Calculated properties

B4C in Cm, As_{i} | DD-RSH-CAM (remark: the guest may have taken a host atom's site) | nearest-neighbour distance d_NN of As (neighbour: B), charge +3 1.89 Å | nearest-neighbour distance d_NN of As (neighbour: B), charge +1 1.87 Å
h-BN, As_{N} | DD-RSH-CAM | nearest-neighbour distance d_NN of As (neighbour: B), charge +2 1.93 Å | magnitude of the As displacement from its lattice site for defect charge +2 1.19 Å | nearest-neighbour distance d_NN of As (neighbour: B), charge +1 1.91 Å | magnitude of the As displacement from its lattice site for defect charge +1 1.06 Å | nearest-neighbour distance d_NN of As (neighbour: B), charge 0 1.90 Å | magnitude of the As displacement from its lattice site for defect charge 0 1.02 Å